5-atom Cu cluster on TiN(111), with a full layer of O in the places of the next N, and H on one O in three, lowest flat-lying form / r2SCAN+rVV10 (remark: an idealized termination; the flat form isn't level) / shortest Cu-Cu distance within the cluster: 2.27 Å / shortest distance to a surface O atom: 1.91 Å / net Bader charge on the cluster: 0.83 e / net Hirshfeld spin moment on the cluster: 0.0 μB / adhesion energy against the free cluster frozen in this shape (positive if bound): 3.54 eV
4-atom Cu nucleus on H-terminated Si(110) (1 H per top Si), lowest heaped or upright form / r2SCAN+rVV10 / shortest Cu-Cu distance within the cluster: 2.30 Å / shortest distance to a surface H atom: 1.60 Å / net Bader charge on the cluster: -0.10 e / net Hirshfeld spin moment on the cluster: 0.0 μB / adhesion energy against the free cluster frozen in this shape (positive if bound): 3.21 eV
a 3-atom Cu cluster on monolayer MoSe2, lowest heaped or upright form / r2SCAN+rVV10 / shortest Cu-Cu distance within the cluster: 2.29 Å / shortest distance to a surface Se atom: 2.37 Å / net Bader charge on the cluster: 0.45 e / net Hirshfeld spin moment on the cluster: 0.2 μB / adhesion energy against the free cluster frozen in this shape (positive if bound): 2.56 eV
2-atom Cu nucleus on F-covered α-Al2O3(0001) with an areal density of 15.3 bridging F atoms per nm², lowest heaped or upright form / r2SCAN+rVV10 / shortest Cu-Cu distance within the cluster: 2.18 Å / shortest distance to a surface F atom: 2.18 Å / net Bader charge on the cluster: 0.03 e / net Hirshfeld spin moment on the cluster: 0.0 μB / adhesion energy against the free cluster frozen in this shape (positive if bound): 0.39 eV
adsorbed Cu2 cluster on the basal plane of monolayer 1T-SnS2, lowest heaped or upright form / r2SCAN+rVV10 / shortest Cu-Cu distance within the cluster: 2.27 Å / shortest distance to a surface S atom: 2.35 Å / net Bader charge on the cluster: 0.39 e / net Hirshfeld spin moment on the cluster: 0.5 μB / adhesion energy against the free cluster frozen in this shape (positive if bound): 1.71 eV
TiC(100)-supported Cu_2 cluster (bare support), lowest flat-lying form / r2SCAN+rVV10 / shortest Cu-Cu distance within the cluster: 2.34 Å / shortest distance to a surface C atom: 1.88 Å / net Bader charge on the cluster: 0.14 e / net Hirshfeld spin moment on the cluster: 0.6 μB / adhesion energy against the free cluster frozen in this shape (positive if bound): 3.84 eV
Cu_5 cluster adsorbed on Cu(100), lowest heaped or upright form / r2SCAN+rVV10 / shortest Cu-Cu distance within the cluster: 2.38 Å / shortest distance to a surface Cu atom: 2.43 Å / net Bader charge on the cluster: -0.02 e / net Hirshfeld spin moment on the cluster: 0.0 μB / adhesion energy against the free cluster frozen in this shape (positive if bound): 9.51 eV
Cu_3 supported on α-cristobalite SiO2(101) at a surface NH2 coverage of 4.9 nm⁻², lowest flat-lying form / r2SCAN+rVV10 (remark: may include a change of the surface itself; the surface is metastable, as it has a lower form; the flat form isn't level) / shortest Cu-Cu distance within the cluster: 2.28 Å / shortest distance to a surface N atom: 2.01 Å / net Bader charge on the cluster: -0.11 e / net Hirshfeld spin moment on the cluster: 0.9 μB / adhesion energy against the free cluster frozen in this shape (positive if bound): 2.40 eV
RuO2(110)-supported Cu_2 cluster (bare support), lowest heaped or upright form / PBEsol (remark: the slab's magnetism may be an artefact) / shortest Cu-Cu distance within the cluster: 2.23 Å / shortest distance to a surface O atom: 1.93 Å / net Bader charge on the cluster: 0.54 e / net Hirshfeld spin moment on the cluster: 0.0 μB / adhesion energy against the free cluster frozen in this shape (positive if bound): 1.84 eV
ZrN(100)-supported Cu_6 cluster (bare support), lowest flat-lying form / r2SCAN+rVV10 (remark: the flat form isn't level) / shortest Cu-Cu distance within the cluster: 2.34 Å / shortest distance to a surface N atom: 1.97 Å / net Bader charge on the cluster: -1.15 e / net Hirshfeld spin moment on the cluster: 0.0 μB / adhesion energy against the free cluster frozen in this shape (positive if bound): 8.61 eV
W(110)-supported Cu4 cluster, lowest heaped or upright form / r2SCAN+rVV10 / shortest Cu-Cu distance within the cluster: 2.36 Å / shortest distance to a surface W atom: 2.50 Å / net Bader charge on the cluster: -0.65 e / net Hirshfeld spin moment on the cluster: 0.0 μB / adhesion energy against the free cluster frozen in this shape (positive if bound): 9.46 eV
a 5-atom Cu cluster on monolayer h-BN, lowest heaped or upright form / r2SCAN+rVV10 / shortest Cu-Cu distance within the cluster: 2.31 Å / shortest distance to a surface N atom: 2.01 Å / net Bader charge on the cluster: 0.01 e / net Hirshfeld spin moment on the cluster: 0.9 μB / adhesion energy against the free cluster frozen in this shape (positive if bound): 1.44 eV
GaN(10-10)-supported Cu_3 cluster (bare support), lowest flat-lying form / r2SCAN+rVV10 / shortest Cu-Cu distance within the cluster: 2.33 Å / shortest distance to a surface N atom: 1.92 Å / net Bader charge on the cluster: 0.42 e / net Hirshfeld spin moment on the cluster: 0.4 μB / adhesion energy against the free cluster frozen in this shape (positive if bound): 5.38 eV
supported Cu_6 cluster on bare θ-TaN(0001), Ta-terminated, lowest heaped or upright form / PBEsol / shortest Cu-Cu distance within the cluster: 2.33 Å / shortest distance to a surface Ta atom: 2.47 Å / net Bader charge on the cluster: -1.85 e / net Hirshfeld spin moment on the cluster: 0.0 μB / adhesion energy against the free cluster frozen in this shape (positive if bound): 13.61 eV
Ru(0001)-supported Cu4 cluster, lowest flat-lying form / r2SCAN+rVV10 / shortest Cu-Cu distance within the cluster: 2.48 Å / shortest distance to a surface Ru atom: 2.47 Å / net Bader charge on the cluster: 0.13 e / net Hirshfeld spin moment on the cluster: 0.0 μB / adhesion energy against the free cluster frozen in this shape (positive if bound): 9.27 eV
a 5-atom Cu cluster on Ge(100)-(2×1), with one H on each dimer atom, lowest flat-lying form / r2SCAN+rVV10 / shortest Cu-Cu distance within the cluster: 2.35 Å / shortest distance to a surface H atom: 1.64 Å / net Bader charge on the cluster: 0.29 e / net Hirshfeld spin moment on the cluster: 0.0 μB / adhesion energy against the free cluster frozen in this shape (positive if bound): 4.75 eV
cluster of 5 Cu atoms on a MoS2 monolayer, lowest heaped or upright form / r2SCAN+rVV10 / shortest Cu-Cu distance within the cluster: 2.31 Å / shortest distance to a surface S atom: 2.16 Å / net Bader charge on the cluster: 0.64 e / net Hirshfeld spin moment on the cluster: 0.3 μB / adhesion energy against the free cluster frozen in this shape (positive if bound): 3.73 eV
graphene with an adsorbed Cu_6 cluster, lowest heaped or upright form / r2SCAN+rVV10 / shortest Cu-Cu distance within the cluster: 2.32 Å / shortest distance to a surface C atom: 2.12 Å / net Bader charge on the cluster: 0.26 e / net Hirshfeld spin moment on the cluster: 0.0 μB / adhesion energy against the free cluster frozen in this shape (positive if bound): 1.54 eV
TaC(100)-supported Cu_4 cluster (bare support), lowest heaped or upright form / r2SCAN+rVV10 / shortest Cu-Cu distance within the cluster: 2.27 Å / shortest distance to a surface C atom: 1.89 Å / net Bader charge on the cluster: -0.14 e / net Hirshfeld spin moment on the cluster: 0.0 μB / adhesion energy against the free cluster frozen in this shape (positive if bound): 6.45 eV
GaAs(110)-supported Cu_5 cluster (bare support), lowest flat-lying form / r2SCAN+rVV10 (remark: may include a change of the surface itself; an atom lies within the surface; the flat form isn't level) / shortest Cu-Cu distance within the cluster: 2.38 Å / shortest distance to a surface As atom: 2.36 Å / net Bader charge on the cluster: 0.58 e / net Hirshfeld spin moment on the cluster: 0.0 μB / adhesion energy against the free cluster frozen in this shape (positive if bound): 9.06 eV
cluster of 6 Cu atoms on a MoTe2 monolayer, lowest heaped or upright form / r2SCAN+rVV10 / shortest Cu-Cu distance within the cluster: 2.34 Å / shortest distance to a surface Te atom: 2.58 Å / net Bader charge on the cluster: 0.17 e / net Hirshfeld spin moment on the cluster: 0.0 μB / adhesion energy against the free cluster frozen in this shape (positive if bound): 3.69 eV